DFT results

Formula; System; Method; Remark; Result
Ta(CH₃O)₅* on Si-terminated TaSi₂(101̄2); -; optB88-vdW//rev-vdW-DF2; the same calculation in rev-vdW-DF2 missed its lab check; "adsorption energy (negative values indicate binding) -1.78 eV; formation energy ΔEf with respect to solid tantalum and gaseous CH₄, H₂O and H₂ -0.30 eV"
Pt(MeCp)(CH3)3 adsorbed on Si-terminated PtSi(011) (axes b < a < c); -; rev-vdW-DF2; this method missed its lab check; "adsorption energy (negative values indicate binding) -1.02 eV; formation energy with Pt(s), CH₄(g) and H₂(g) as reference states 8.77 eV"
Ru(0001) with adsorbed CHF₃ and no other surface species or termination layer; non-dissociative adsorption, θ = 0.99 nm⁻²; vdW-DF2; the same calculation in r2SCAN+rVV10 missed its lab check; E_ads (negative for stable adsorption) -0.18 eV
AlCl adsorbed on Rh(211); -; optB88-vdW//rev-vdW-DF2; the same calculation in rev-vdW-DF2 missed its lab check; "adsorption energy (negative values indicate binding) -3.96 eV; formation energy with Al(s), HCl(g) and H₂(g) as reference states -3.76 eV"
CH3 adsorbed on Al/Sc-terminated Al3Sc(111); -; r²SCAN+rVV10//rev-vdW-DF2; the same calculation in rev-vdW-DF2 missed its lab check; "adsorption energy (negative values indicate binding) -2.07 eV; E_f (vs. CH₄(g), H₂(g)) 0.28 eV"
HCl adsorbed on fluorinated bixbyite Y₂O₃(111) with 9.3 F per nm²; non-dissociative adsorption, θ = 0.52 nm⁻²; RPBE-D3//r²SCAN+rVV10; "not checked against measurements; one of several forms of this termination; at best metastable, as a reacted form is lower in r2SCAN+rVV10; a bond of the surface opens"; E_ads (negative for stable adsorption) -0.32 eV
pyridine adsorbed on Ge(100)-(2×1), with one OH and one H on each dimer, and every OH on the same side of the row; non-dissociative adsorption, θ = 0.78 nm⁻²; RPBE-D3//r²SCAN+rVV10; not checked against measurements; E_ads (negative for stable adsorption) -0.64 eV
SiH₃OC(CH₃)(CHC(CH₃)(O))/NiSi₂(111) (Si-terminated); -; rev-vdW-DF2; "this method missed its lab check; a lower, chelated state may have been missed"; "adsorption energy (negative values indicate binding) -1.76 eV; formation energy (gas-phase reference states: CH₄, H₂O, SiH₄, H₂) 3.39 eV"
PH3 adsorbed on Co/Si-terminated CoSi(100); -; rev-vdW-DF2; this method missed its lab check; adsorption energy (negative values indicate binding) -1.66 eV
SiCl₄/Si(110):H, with each top-layer Si bonded to a single H; non-dissociative adsorption, θ = 0.80 nm⁻²; RPBE-D3//r²SCAN+rVV10; not checked against measurements; E_ads (negative for stable adsorption) -0.30 eV
AlEt3 adsorbed on fluorinated monoclinic HfO2(001), with 7.6 bridging F per nm²; coverage 0.95 per nm², intact; RPBE-D3//r²SCAN+rVV10; "not checked against measurements; one of several forms of this termination; counts from the monomer, though the vapour can be largely dimers; the surface is metastable, as it has a lower form"; E_ads (negative for stable adsorption) -1.50 eV
TaCl₅ over chlorinated rutile TiO₂(110) bearing Cl at 2.6 nm⁻² in terminal and 2.6 nm⁻² in bridging sites; non-dissociative adsorption, θ = 0.87 nm⁻²; HSE06-D3//r²SCAN+rVV10; "not checked against measurements; depends on the slab's thickness"; E_ads (negative for stable adsorption) -1.36 eV
SiCl₄ adsorption complex on OH-covered amorphous SiO₂, with 4.1 OH groups/nm²; non-dissociative adsorption, θ = 0.69 nm⁻²; r²SCAN+rVV10; "this method missed its lab check; one small patch, and a learned potential made the glass; the surface is metastable, as it has a lower form"; E_ads (negative for stable adsorption) -0.60 eV
MoCl3 adsorbed on Mo(111); -; rev-vdW-DF2; "this method missed its lab check; some starts fell apart, so it may be short-lived"; "adsorption energy (negative values indicate binding) -7.20 eV; formation energy with Mo(s), HCl(g) and H₂(g) as reference states -6.11 eV"
WF₆ adsorbate on TiN(111) capped with a saturated NH layer in place of the next N layer; non-dissociative adsorption, θ = 1.08 nm⁻²; rev-vdW-DF2; "not checked against measurements; an idealized termination"; E_ads (negative for stable adsorption) -1.00 eV
W(NtBu)2(NMe2)2 adsorbed on β-Si3N4(0001) with 6.0 F and 6.0 NH per nm²; non-dissociative adsorption, θ = 0.67 nm⁻²; RPBE-D3//r²SCAN+rVV10; not checked against measurements; E_ads (negative for stable adsorption) -0.74 eV
Co(0001) with adsorbed CoH(PF₃)₄; -; r²SCAN+rVV10//rev-vdW-DF2; the same calculation in rev-vdW-DF2 missed its lab check; "adsorption energy (negative values indicate binding) -0.76 eV; formation energy ΔEf with respect to solid cobalt and gaseous HF, PH₃ and H₂ -9.19 eV"
Al(111) with adsorbed CO and no other surface species or termination layer; non-dissociative adsorption, θ = 0.91 nm⁻²; RPBE; the same calculation in r2SCAN+rVV10 missed its lab check; E_ads (negative for stable adsorption) -0.23 eV
HfCp(NMe2)3 adsorbed on bare AlN(10-10); non-dissociative adsorption, θ = 0.59 nm⁻²; rev-vdW-DF2//r²SCAN+rVV10; "not checked against measurements; partly dissociated, with a bond stretched by over 18%; at best metastable, as a reacted form is lower in r2SCAN+rVV10"; E_ads (negative for stable adsorption) -3.77 eV
W(110) with adsorbed HBr; -; rev-vdW-DF2; this method missed its lab check; adsorption energy (negative values indicate binding) -0.45 eV
CH₄* on Al-terminated RuAl(100); -; RPBE//rev-vdW-DF2; the same calculation in rev-vdW-DF2 missed its lab check; adsorption energy (negative values indicate binding) 0.04 eV
MeOH adsorbed on fluorinated monoclinic ZrO2(-111), with 18.0 F per nm²; coverage 0.75 per nm², intact; HSE06-D3//r²SCAN+rVV10; "not checked against measurements; the surface is metastable, as it has a lower form; a bond of the surface opens"; E_ads (negative for stable adsorption) -1.28 eV
CO2 adsorbed on fluorinated α-Al2O3(0001), with 15.3 bridging F per nm²; coverage 0.73 per nm², intact; HSE06-D3//r²SCAN+rVV10; not checked against measurements; E_ads (negative for stable adsorption) -0.18 eV
AlMe3 adsorbed on hydroxylated wurtzite ZnO(10-10), with 3.0 terminal OH, 3.0 bridging OH and 3.0 H2O per nm²; non-dissociative adsorption, θ = 0.75 nm⁻²; RPA+rSE@PBEsol//r²SCAN+rVV10; "not checked against measurements; counts from the monomer, though the vapour can be largely dimers; a bond of the surface opens"; E_ads (negative for stable adsorption) -1.50 eV